{"compound": "Ba₃AsP₂", "space_group": "P6̄2m, hexagonal", "method": "r2SCAN+rVV10", "n(P 3p) per atom summed over filled states": 4.5, "barycentre of the filled part of the P 3p band referenced to the valence band edge Ev [eV]": -1.69}
{"compound": "Fe₅Co₆Zn", "space_group": "Immm, orthorhombic", "method": "r2SCAN", "mean atomic volume [Å^3/atom]": 11}